Computed values

[r2SCAN] O-site N near the a-SiO2/a-InGaZnO4 interface, 6.5 Å into the amorphous InGaZnO4 from interface 1, at a site bonded to 1 Ga + 1 In + 1 Zn (remark: one site in one model; a metastable level in HSE06; the glass itself may hold the carrier; includes a wider rearrangement of the stack; not converged with the cell's size; an unsure charge correction; the same calculation in HSE06 missed its lab check): +3/+2 CTL referenced to the VBM of amorphous InGaZnO4 = 1.06 eV
[TASK] C_O with added H near the a-Al2O3/a-InGaZnO4 interface, 1.2 Å into the amorphous InGaZnO4 from interface 1 (remark: one site in one model; the passivant doesn't stay bonded at the defect; includes a wider rearrangement of the stack; an unsure charge correction; its depth differs with its charge; the same calculation in HSE06 missed its lab check): +7/+5 CTL referenced to the VBM of amorphous InGaZnO4 = 1.07 eV
[HSE06] C_O with added F near the a-HfO2/a-InGaZnO4 interface, 0.9 Å into the amorphous InGaZnO4 from interface 1 (remark: one site in one model; one charge is only metastable; includes a wider rearrangement of the stack; this method missed its lab check): +1/0 CTL referenced to the VBM of amorphous InGaZnO4 = 4.81 eV, +1/-1 CTL referenced to the VBM of amorphous InGaZnO4 = 4.09 eV